Calculated properties

V_{O} in α-BeO (q = 0) was studied in DFT-r2SCAN (remark: such values missed their lab check, which had only other elements), where its initial-state EB(defective) − EB(pristine) for Be 1s, averaged over 4 atoms 1.6 Å from the defect center equals 0.21 eV and its initial-state Be 1s BE shift vs. pristine bulk (one atom, 2.7 Å from defect center) equals -0.04 eV.